Calculated properties

Q: What does r2SCAN give for Ce2W9O27 in Cmmm?
A: The theoretical density is 7.66 g/cm3, the energy above the convex hull of competing phases is -4 meV per atom, the cohesive energy (E_coh) is 6.63 eV per atom and the DOS at EF is 0.18 per eV per atom.